PBEsol run on hafnium lead oxide Hf3PbO in Cmcm, no. 63, (010) biaxial strain, ε = -1% finished: volume = 17.7 Å³/atom
optB86b-vdW run on barium copper oxide BaCu2O2 in I41/amd, no. 141 finished: calculated smallest direct gap = 1.446 eV
r²SCAN run on wolframite-type zinc tungstate (remark: doubtful) finished: hole mass (harmonic mean over directions) = 1.612 m_e
HSE06 run on intermetallic GaScBi2 in Ama2, no. 40, fixed GaAlBi2 cell finished: calculated smallest direct gap = 0.804 eV
HSE06 run on Nb2Rh2AlSb in I-42d, on the lattice of Nb2Rh2InSb finished: mean distance to the nearest neighbour = 2.611 Å, mean distance from the Al site to its 10 nearest neighbours = 2.878 Å
HSE06 run on IrB in Cmcm, +3% biaxial strain in the (010) plane finished: volume = 11.6 Å³/atom
r²SCAN run on intermetallic Rh5Ag in Cmmm, no. 65 finished: elastic Debye temperature = 406.1 K
HSE06 run on Al5 As4 In1 P2 in P3m1, no. 156, (0001) biaxial strain, ε = -1% finished: calculated smallest direct gap = 2.059 eV, median energy of the optical transitions = 5.444 eV, energy relative to the unstrained cell = 2.692 meV/atom, mean in-plane stress, positive in tension = -1.709 GPa
LDA run on intermetallic Mg2RuCu in P4/mmm, no. 123, (110) biaxial strain, ε = +3% finished: volume = 14.7 Å³/atom
PBEsol run on Cr5Ga2C3 in R-3m finished: density = 7.030 g/cm³, mean distance to the nearest neighbour = 2.078 Å, lattice constant a = 2.845 Å, lattice constant c = 44.03 Å, mean distance from the Cr site to its first shell of neighbours = 1.966 Å
r²SCAN run on titanium niobium antimonide Ti2NbSb in P4/mmm, no. 123 finished: density of states within about 0.2 eV of the Fermi level = 0.746 states/eV per atom, mean Fermi velocity = 3.314 10⁵ m/s
PBEsol run on intermetallic Sc3CoPt2 in P4/mmm, no. 123, (001) biaxial strain, ε = -0.75% finished: density of states within about 0.2 eV of the Fermi level = 0.569 states/eV per atom, magnetocrystalline anisotropy (positive for an easy axis) = 0.006 meV/atom, magnetocrystalline anisotropy per volume (positive for an easy axis) = 0.062 MJ/m³, orbital moment of the most magnetic element = 0.038 μB, energy relative to the unstrained cell = 1.146 meV/atom, mean in-plane stress, positive in tension = -1.275 GPa
r²SCAN run on Ta8Co3NiAl12 in R-3m, at 7.5 GPa finished: volume = 14.0 Å³/atom
PBEsol run on In2Te5 (diindium pentatelluride) in C2/m, no. 12 finished: mean distance from the In site to its 9 nearest neighbours = 3.437 Å
HSE06+D3 run on C5H5FBrN in P21/m, at 6 GPa finished: volume = 9.4 Å³/atom
r²SCAN run on CoPd2Ni4 in R3m finished: magnetic moment = 0.81 μB/atom